Bi₂Li₃Pm [P-3m1] by DFT (r2SCAN) → Pm 5d orbital occupancy per atom 2.0, Bi 6s orbital occupancy per atom 1.7, bismuth 6s band centre (filled states only, Fermi level at zero) -11.01 eV, Bi 6p orbital occupancy per atom 4.3, bismuth 6p band centre (filled states only, Fermi level at zero) -2.49 eV
C₅H₆N₃NaO₇ [P2₁/m] by r²SCAN+rVV10 → H 1s orbital occupancy per atom 0.4, mean energy of the filled hydrogen 1s states measured from the valence band edge -6.13 eV
TiCrAs2 [P-3m1] by DFT (r2SCAN) → Ti 3d orbital occupancy per atom 2.9, titanium 3d band centre (filled states only, Fermi level at zero) -2.32 eV, Cr 3d orbital occupancy per atom 5.0, chromium 3d band centre (filled states only, Fermi level at zero) -2.47 eV, As 4s orbital occupancy per atom 1.6, arsenic 4s band centre (filled states only, Fermi level at zero) -11.47 eV
C₃₁H₂₄N₉O [P1] by r²SCAN+rVV10 → C 2p orbital occupancy per atom 2.6, mean energy of the filled carbon 2p states measured from the valence band edge -5.89 eV, H 1s orbital occupancy per atom 0.7, mean energy of the filled hydrogen 1s states measured from the valence band edge -6.22 eV, O 2p orbital occupancy per atom 4.2, mean energy of the filled oxygen 2p states measured from the valence band edge -4.20 eV
SnF2 [C2/m] by r²SCAN+rVV10 → Sn 5s orbital occupancy per atom 1.7, mean energy of the filled tin 5s states measured from the valence band edge -3.58 eV, Sn 5p orbital occupancy per atom 0.9, mean energy of the filled tin 5p states measured from the valence band edge -3.85 eV, F 2p orbital occupancy per atom 5.6, mean energy of the filled fluorine 2p states measured from the valence band edge -4.43 eV
C10H16Ag2I4N4 [P-1] by r²SCAN+rVV10 → Ag 4d orbital occupancy per atom 9.9, mean energy of the filled silver 4d states measured from the valence band edge -2.75 eV, C 2p orbital occupancy per atom 2.8, mean energy of the filled carbon 2p states measured from the valence band edge -6.45 eV, N 2p orbital occupancy per atom 2.8, mean energy of the filled nitrogen 2p states measured from the valence band edge -6.83 eV
Ti2FeRhSb2 [R3m] by DFT (r2SCAN) → Sb 5s orbital occupancy per atom 1.5, antimony 5s band centre (filled states only, Fermi level at zero) -10.24 eV, Sb 5p orbital occupancy per atom 3.7, antimony 5p band centre (filled states only, Fermi level at zero) -3.66 eV
AgGaLa₂ [P4/mmm] by DFT (r2SCAN) → La 5d orbital occupancy per atom 2.2, lanthanum 5d band centre (filled states only, Fermi level at zero) -1.79 eV, La 4f orbital occupancy per atom 0.2, lanthanum 4f band centre (filled states only, Fermi level at zero) -1.24 eV, Ag 4d orbital occupancy per atom 9.7, silver 4d band centre (filled states only, Fermi level at zero) -5.00 eV
MnO₆PaTi [C2/c] by r²SCAN+U → Ti 3d orbital occupancy per atom 1.9, mean energy of the filled titanium 3d states measured from the valence band edge -3.15 eV, O 2p orbital occupancy per atom 4.8, mean energy of the filled oxygen 2p states measured from the valence band edge -2.51 eV
Ce₂CsCuS₃Se [Cmcm] by r²SCAN+rVV10 → Cs 5p orbital occupancy per atom 6.0, mean energy of the filled cesium 5p states measured from the valence band edge -8.92 eV, Ce 5d orbital occupancy per atom 1.8, Ce 4f orbital occupancy per atom 1.2, mean energy of the filled cerium 4f states measured from the valence band edge -0.26 eV, Cu 3d orbital occupancy per atom 9.7
Co2PdGe2 [P4/mbm] by DFT (r2SCAN) → Ge 4p orbital occupancy per atom 2.9, germanium 4p band centre (filled states only, Fermi level at zero) -4.57 eV
Sb₂Ti₆Zn [P-62m] by DFT (r2SCAN) → Sb 5p orbital occupancy per atom 3.8, antimony 5p band centre (filled states only, Fermi level at zero) -3.72 eV